Computed values

Formula & Symmetry & System & Method & Remark & Result \\
\hline
SnZrSe$_{4}$ & Imm2 & 2D sheet, 1-layer & rVV10 & - & energy of formation -0.71 eV per atom \\
Zn$_{5}$CdO$_{6}$ & C2/m & - & DSH & - & calculated widest gap near the Fermi level 2.987 eV; calculated gap between filled and empty levels 2.987 eV \\
Mo9Pt2Ag & P2/m & neutral Ag-on-Pt antisite, 24-atom cell, from the pure elements & PET-OMat-S (machine-learned potential) & - & defect formation energy 2.03 eV \\
Rh$_{3}$W & Pmmn & (001) face, slab thickness = 9.5 Å & r2SCAN+D3(BJ)+SOC & - & density of states within about 0.2 eV of the Fermi level 1.032 states/eV per atom \\
Cu3GeO4 & Pmn21 & (110) surface, 8.3 Å film & hybrid DFT (HSE06) & doubtful: it includes the strain energy of another functional's geometry & surface energy 0.56 J/m² \\
Rh$_{2}$La$_{3}$ & R$\bar{3}$ & neutral V$_{Rh}$, 30-site supercell & DFT (r2SCAN) & - & mean outward shift of the defect site's first shell of neighbours 0.058 Å; largest shift of a host atom 0.214 Å \\
PdPS & Pbcn & 2D sheet, 2 layers thick & HSE06+D3 & - & mean distance to the nearest neighbour 2.160 Å; height between the outermost atoms 10.97 Å; mean spacing of the layers 6.851 Å \\
Mg$_{4}$Ca$_{3}$ & P6$_{3}$/m & neutral Ca$_{i}$, supercell of 28 atoms, under magnesium-rich conditions & hybrid DFT (HSE06) & doubtful: it includes the strain energy of another functional's geometry & defect formation energy 1.18 eV \\
Au$_{4}$Y$_{2}$Mg$_{3}$ & P$\bar{3}$m1 & (0001) face, slab thickness = 9.5 Å & MS0 & doubtful: it includes the strain energy of another functional's geometry & surface energy 0.79 J/m² \\
W2AlInO8 & C2/c & - & DFT (PBEsol) & - & density of states within about 0.4 eV of the Fermi level 0.416 states/eV per atom; energy of mixing from WAlO4 and WInO4 in the I41/a structure 21.71 meV/atom \\
AgS2 & Cc & Te substituting for S (site 4 of 4), 1 in 24 & GAM & - & calculated widest gap near the Fermi level 1.277 eV; calculated gap between filled and empty levels 1.277 eV \\
Pt$_{3}$Rh & I4/mmm & Fe$_{Rh}$, 1 of 8 replaced & mBEEF & - & density of states within about 0.4 eV of the Fermi level 1.360 states/eV per atom; spin polarisation near the Fermi level 2.17 %; net spin moment of the cell 11.71 μB; largest spin moment on one atom 3.537 μB \\
TaNbMo12 & R-3 & - & optB88-vdW & - & density of states within about 0.4 eV of the Fermi level 0.589 states/eV per atom \\
Fe3Ge & Fm-3m & Mn substituting for Ge, 1 in 8 & OFR2 & - & density of states within about 0.4 eV of the Fermi level 0.899 states/eV per atom; spin polarisation near the Fermi level -28.38 %; net spin moment of the cell 53.02 μB; largest spin moment on one atom 2.515 μB \\
Cu$_{2}$Sr$_{3}$O$_{5}$ & Immm & (010) face, slab thickness = 3.9 Å & vdW-DF-cx & - & ionization potential 3.43 eV \\
Al$_{4}$Ga$_{2}$AuLa & P4/mmm & Hg$_{Ga}$, 1 of 8 replaced & DFT (r2SCAN) & - & substitution energy 0.21 eV \\
AlCr$_{3}$Hf$_{2}$ & R$\bar{3}$m & - & DFT (r2SCAN) & - & lattice constant a 4.922 Å; lattice constant c 13.00 Å \\
AlZr$_{4}$N$_{2}$ & Cmcm & - & r2SCAN+D3(BJ) & - & density of states within about 0.4 eV of the Fermi level 0.386 states/eV per atom \\
Ga7As5Sb2 & Cm & Te substituting for Sb (site 1 of 2), 1 in 6 & DFT (PBEsol) & doubtful & substitution energy 0.13 eV \\
AgAu & P$\bar{6}$m2 & (11$\bar{2}$0) face, slab thickness = 7.1 Å & WC & doubtful & density of states within about 0.2 eV of the Fermi level 0.382 states/eV per atom \\
Al$_{3}$CuPt$_{4}$Sr$_{2}$ & P$\bar{4}$m2 & Ni$_{Cu}$, 1 of 4 replaced & HSEsol & - & density of states within about 0.4 eV of the Fermi level 0.380 states/eV per atom \\
In$_{2}$Au$_{3}$Ag$_{3}$ & C2 & - & MACE-MPA-0 (machine-learned potential) & - & shear modulus (Hill average) 17.31 GPa; Young's modulus (Hill average) 48.75 GPa; highest zone-centre vibration of the computed cell 138.5 cm⁻¹; energy of mixing from Ag3In and Au3In in the I4/mmm structure -33.62 meV/atom; Poisson's ratio (Hill average) 0.408; longitudinal speed of sound in a polycrystal 2.978 km/s \\
Zn$_{3}$Be$_{2}$S$_{3}$Se$_{2}$ & R3m & neutral V$_{S}$ (next to 1 Be and 3 Zn), 40-site supercell & DD-r2SCANH & - & calculated widest gap near the Fermi level 2.476 eV; calculated gap between filled and empty levels 2.476 eV \\
GaAgBaGe$_{2}$ & I$\bar{4}$m2 & Pb$_{Ga}$, 1 of 5 replaced & hybrid DFT (HSE06) & doubtful: it includes the strain energy of another functional's geometry & substitution energy 0.62 eV \\
Ag7Al3 & Pmm2 & (110) surface, 7.1 Å film & r2SCAN+D3(BJ) & doubtful & density of states within about 0.2 eV of the Fermi level 0.417 states/eV per atom \\
NiZrHf$_{2}$ & P4/mmm & (110) face, slab thickness = 4.5 Å & r2SCAN+rVV10 & - & work function 4.08 eV \\
Zr10Si7 & P-31m & As substituting for Si (6-fold site), 1 in 21 & DFT (LDA) & - & density of states within about 0.4 eV of the Fermi level 0.594 states/eV per atom \\
Al$_{2}$CaTe$_{4}$ & P4/nbm & - & hybrid DFT (HSE06) & - & calculated smallest direct gap 2.046 eV \\
CuAgSc$_{4}$ & P4/mmm & - & DFT (r2SCAN) & - & energy of formation -0.17 eV per atom \\
AlCuPt$_{4}$Co$_{2}$ & Cm & (010) face, slab thickness = 4.1 Å & hybrid DFT (HSE06) & - & net moment 0.73 μB per atom \\
Ni$_{6}$SrP$_{2}$ & P4/mmm & neutral V$_{Ni}$ (12-fold site), 36-site supercell & DFT (PBEsol) & - & density of states within about 0.4 eV of the Fermi level 1.052 states/eV per atom; spin polarisation near the Fermi level -8.41 %; largest spin moment on one atom 0.401 μB \\
TlRuOCl$_{4}$ & - & 2D sheet & hybrid DFT (HSE06) & - & work function 6.92 eV \\